Simulation summary

PBE0 gives PbZn₂GeP₄ [I4̄] an energy of mixing from ZnGeP2 and ZnPbP2 in the I-42d structure of 10.56 meV/atom.